Computed values

At the PBEsol on rescaled r²SCAN geometries level, the N-N pair (interstitial N) in rhodium (space group Fm-3m) (108-site supercell, 4.01 Å apart, sharing 1 host neighbour, each N beside 6 Rh) (remark: not checked against measurements) shows a binding energy (positive if they attract) of -0.250 eV. According to r²SCAN+rVV10, one Nb atom on free-standing graphene with a divacancy whose 4 rim atoms are alternately substituted by N and O (remark: this method missed its lab check) has a binding energy (at its deepest site, against the free atom, positive if bound) of 6.51 eV, an energy relative to the free atom (at the transition state for passing through) of -3.63 eV, an energy relative to bulk Nb (at its deepest site) of 0.25 eV, an energy relative to bulk Nb (at the transition state for passing through) of 3.13 eV, an energy relative to an adatom on the pristine sheet (at its deepest site) of -5.27 eV and an energy relative to an adatom on the pristine sheet (at the transition state for passing through) of -2.39 eV. According to RPBE on rescaled r²SCAN geometries, the Al-H pair (Al on Mo's site and interstitial H) in molybdenum (space group Im-3m) (108-site supercell) (remark: not checked against measurements) has a binding energy (of the most stable configuration found, positive if they attract) of 0.095 eV. According to HSE06+rVV10 on r²SCAN+rVV10 geometries, one Zr atom on free-standing monolayer 1T-PtSe2 with two Se vacancies, one in each face and as close as they can be (remark: the same calculation in r2SCAN+rVV10 missed its lab check; at its deepest site the atom has taken the place of one Pt, which it pushed off; a lower state that displaces an atom of the sheet isn't counted) has a binding energy (at its deepest site, against the free atom, positive if bound) of 8.24 eV and an energy relative to an adatom on the pristine sheet (at its deepest site) of -4.65 eV. At the DFT-r2SCAN level, the Ga-O pair (Ga on Si's site and O off-centre on a vacant Ni site) in NiSi (space group Pnma) (MnP type structure, 96-site supercell, 4.47 Å apart, on lattice sites 3.75 Å apart, sharing no host neighbours, O beside 3 Si) (remark: not checked against measurements; may include binding to the vacancy beside O) shows a binding energy (positive if they attract) of 0.021 eV. According to HSE06+rVV10 on r²SCAN+rVV10 geometries, Al adatom on a free-standing 1T-SnS2 monolayer with a nearest-neighbour S divacancy across the layer, one vacancy in the top and one in the bottom face (remark: the same calculation in r2SCAN+rVV10 missed its lab check; a lower state that displaces an atom of the sheet isn't counted) has a binding energy (at its deepest site, against the free atom, positive if bound) of 3.57 eV. According to RPBE on rescaled r²SCAN geometries, the F-O pair (F off-centre on a vacant Ir site and O off-centre on a vacant Ir site) in Ir (space group Fm-3m) (108-site supercell, 4.32 Å apart, on lattice sites 4.72 Å apart, sharing no host neighbours, F beside 3 Ir, O beside 3 Ir) (remark: the same calculation in r2SCAN missed its lab check on indium's pairs in Cu and Ag; may include binding to the vacancies beside the guests; the interaction reaches far, so further shells and periodic images may matter) has a binding energy (positive if they attract) of 0.135 eV. At the DFT-r2SCAN level, the Al-Ti pair (Al on Ru's site and Ti on Ru's site) in ruthenium (space group P63/mmc) (96-site supercell, 5.05 Å apart, on lattice sites 5.06 Å apart, sharing 1 host neighbour) (remark: this method missed its lab check on indium's pairs in Cu and Ag) shows a binding energy (positive if they attract) of 0.043 eV. According to PBEsol on rescaled r²SCAN geometries, the Zn-H pair (Zn on Cu's site and interstitial H) in Cu (space group Fm-3m) (108-site supercell, 3.10 Å apart, sharing 3 host neighbours, H beside 6 Cu) (remark: not checked against measurements) has a binding energy (positive if they attract) of 0.006 eV. At the HSE06-D3(BJ) on r²SCAN+rVV10 geometries level, one N atom on free-standing monolayer h-BN with a four-atom hole (one N and its three neighbours) whose 6 rim atoms each carry one H (remark: barely checked against measurements; a lower state that displaces an atom of the sheet isn't counted) shows a binding energy (at its deepest site, against the free atom, positive if bound) of 1.58 eV, an energy relative to ½ N2 (at its deepest site) of 3.29 eV and an energy relative to an adatom on the pristine sheet (at its deepest site) of -1.38 eV. According to rev-vdW-DF2 on r²SCAN+rVV10 geometries, one Zr atom on suspended monolayer 1H-MoS2 where the two S atoms of one column are both exchanged for O (remark: the same calculation in r2SCAN+rVV10 missed its lab check; a lower state that displaces an atom of the sheet isn't counted) has a binding energy (at its deepest site, against the free atom, positive if bound) of 4.44 eV and an energy relative to an adatom on the pristine sheet (at its deepest site) of -1.04 eV. According to HSE06+rVV10 on r²SCAN+rVV10 geometries, single Cd atom on S-deficient freestanding monolayer 1T-HfS2, one S atom removed from the top surface (remark: the same calculation in r2SCAN+rVV10 missed its lab check) has a binding energy (at its deepest site, against the free atom, positive if bound) of 1.25 eV, an energy relative to the free atom (at the transition state for passing through) of 2.45 eV, an energy relative to an adatom on the pristine sheet (at its deepest site) of -1.03 eV and an energy relative to an adatom on the pristine sheet (at the transition state for passing through) of 2.67 eV. At the RPBE on rescaled r²SCAN geometries level, the Mn-Mn pair (Mn on Al's site) in aluminum (space group Fm-3m) (108-site supercell, 2.86 Å apart, on lattice sites 2.82 Å apart, sharing 4 host neighbours, parallel moments) (remark: the same calculation in r2SCAN missed its lab check on indium's pairs in Cu and Ag; may not be converged with the k-mesh) shows a binding energy (positive if they attract) of -0.013 eV. At the HSE06+rVV10 on r²SCAN+rVV10 geometries level, V adatom on a free-standing 1T-ZrS2 monolayer with a nearest-neighbour S divacancy across the layer, one vacancy in the top and one in the bottom face (remark: the same calculation in r2SCAN+rVV10 missed its lab check; includes a lasting relaxation of the sheet; the empty opening is metastable) shows a binding energy (at its deepest site, against the free atom, positive if bound) of 3.60 eV, an energy relative to the free atom (at the transition state for passing through) of -2.45 eV, an energy relative to an adatom on the pristine sheet (at its deepest site) of -0.22 eV and an energy relative to an adatom on the pristine sheet (at the transition state for passing through) of 0.93 eV. At the r²SCAN+rVV10 level, Re adatom on free-standing h-BN monolayer with one 90°-rotated bond (Stone-Wales defect) (remark: this method missed its lab check; a site away from the opening is lower) shows a binding energy (at its deepest site, against the free atom, positive if bound) of 2.77 eV, an energy relative to bulk Re (at its deepest site) of 5.18 eV and an energy relative to an adatom on the pristine sheet (at its deepest site) of -2.55 eV. At the RPBE on rescaled r²SCAN geometries level, the C-C pair (interstitial C) in ruthenium aluminide (space group Pm-3m) (CsCl type structure, 108-site supercell, 5.24 Å apart, sharing no host neighbours, each C beside 2 Al and 4 Ru) (remark: not checked against measurements) shows a binding energy (positive if they attract) of -0.039 eV. At the HSE06+rVV10 on r²SCAN+rVV10 geometries level, one V atom on a free-standing pristine SnS2 monolayer with the octahedral 1T structure (remark: the same calculation in r2SCAN+rVV10 missed its lab check; may not be converged; a lower state that displaces an atom of the sheet isn't counted) shows a binding energy (at its deepest site, against the free atom, positive if bound) of 4.05 eV. According to r²SCAN+rVV10, single Ga atom on freestanding 1H-phase WS2 monolayer with both S atoms removed from each of two neighbouring columns (remark: this method missed its lab check) has a binding energy (at its deepest site, against the free atom, positive if bound) of 2.63 eV, an energy relative to the free atom (at the transition state for passing through) of -0.84 eV, an energy relative to bulk Ga (at its deepest site) of 0.40 eV, an energy relative to bulk Ga (at the transition state for passing through) of 2.19 eV, an energy relative to an adatom on the pristine sheet (at its deepest site) of -1.67 eV and an energy relative to an adatom on the pristine sheet (at the transition state for passing through) of 0.12 eV. According to r²SCAN+rVV10, single Ca atom on Se-deficient freestanding monolayer 1T-HfSe2, one Se atom removed from the top surface (remark: this method missed its lab check; a site away from the opening is lower) has a binding energy (at its deepest site, against the free atom, positive if bound) of 3.26 eV, an energy relative to bulk Ca (at its deepest site) of -1.03 eV and an energy relative to an adatom on the pristine sheet (at its deepest site) of 0.20 eV. According to RPBE on r²SCAN+rVV10 geometries, Sc single atom on defective free-standing 1H-WS2 monolayer with a seven-atom vacancy (1 W + its 6 S neighbours) (remark: the same calculation in r2SCAN+rVV10 missed its lab check; the empty opening is metastable) has a binding energy (at its deepest site, against the free atom, positive if bound) of 6.97 eV, an energy relative to the free atom (at the transition state for passing through) of -6.65 eV, an energy relative to an adatom on the pristine sheet (at its deepest site) of -5.79 eV and an energy relative to an adatom on the pristine sheet (at the transition state for passing through) of -5.47 eV. According to HSE06-D3(BJ) on r²SCAN+rVV10 geometries, single Se atom on free-standing 1L h-BN with a 21.8° 5–7 tilt grain boundary and N–N bonds (the relaxed defect's two sides differ, and one is called the upper) (remark: barely checked against measurements) has a binding energy (at its deepest site, against the free atom, positive if bound) of 1.24 eV and an energy relative to an adatom on the pristine sheet (at its deepest site) of -0.76 eV. According to HSE06+rVV10 on r²SCAN+rVV10 geometries, Sc adatom on a free-standing 1T-PtSe2 monolayer with a nearest-neighbour Se divacancy across the layer, one vacancy in the top and one in the bottom face (remark: the same calculation in r2SCAN+rVV10 missed its lab check; a lower state that displaces an atom of the sheet isn't counted) has a binding energy (at its deepest site, against the free atom, positive if bound) of 6.60 eV and an energy relative to an adatom on the pristine sheet (at its deepest site) of -2.33 eV. At the rev-vdW-DF2 on r²SCAN+rVV10 geometries level, free-standing monolayer 1H-MoS2 with three empty S columns encircling one ring and one adsorbed V atom (remark: the same calculation in r2SCAN+rVV10 missed its lab check) shows a binding energy (at its deepest site, against the free atom, positive if bound) of 5.77 eV, an energy relative to the free atom (at the transition state for passing through) of -4.22 eV, an energy relative to an adatom on the pristine sheet (at its deepest site) of -3.12 eV and an energy relative to an adatom on the pristine sheet (at the transition state for passing through) of -1.56 eV. At the r²SCAN+rVV10 level, single Si atom on free-standing graphene, divacancy with 4 rim C → N substitutions (remark: barely checked against measurements) shows a binding energy (at its deepest site, against the free atom, positive if bound) of 6.83 eV and an energy relative to an adatom on the pristine sheet (at its deepest site) of -6.26 eV. At the r²SCAN+rVV10 level, one H atom on free-standing graphene with a four-atom hole (one C and its three neighbours) (remark: barely checked against measurements) shows a binding energy (at its deepest site, against the free atom, positive if bound) of 2.73 eV, an energy relative to ½ H2 (at its deepest site) of -0.40 eV and an energy relative to an adatom on the pristine sheet (at its deepest site) of -1.88 eV.